{"compound": "2H-MoS2 (P63/mmc) with I on 2.08% of the S sites (7.7×10²⁰ cm⁻³)", "system": "bulk layered crystal, periodic array of neutral dopants, at the undoped r2SCAN+rVV10 lattice, site symmetry 3m", "method": "r2SCAN+rVV10", "remark": "not checked against measurements", "⟨dNN⟩ around I [Å]": 2.758, "displacement of the I atom from its ideal lattice site [Å]": 0.42, "total magnetization per dopant atom [μ_B]": 0.63, "mean bond distance between the atom to be replaced and its first neighbours in the perfect host crystal [Å]": 2.405}